DFT results

According to revPBE, Ir₂RhCo₉ (P-62m) (remark: doubtful: it includes the strain energy of another functional's geometry) has an IrCo₃–RhCo₃ mixing energy (P-6m2 endmembers as reference) of -2.402 meV/atom.